[r²SCAN] tetragonal Zr₂Ni₂Cu₂GaAl (#115): electrons per atom (filled shells, Zr 4d) = 3.3, band centre from the Fermi level (filled shells, Zr 4d) = -2.61 eV, electrons per atom (filled shells, Ni 3d) = 8.8, band centre from the Fermi level (filled shells, Ni 3d) = -1.92 eV, electrons per atom (filled shells, Cu 3d) = 9.7, band centre from the Fermi level (filled shells, Cu 3d) = -3.53 eV